Calculations on Li2TiS3 (C2/m) with HSE06 yield a calculated E_g^dir of 1.75 eV.
With r2SCAN, we obtain for Na5Sn2 (R-3m) a density ρ of 3.11 g/cm³, an energy relative to competing phases of -1 meV per atom, a cohesive energy E_c of 1.94 eV/atom and a N(E_F) of 0.25 per eV per atom.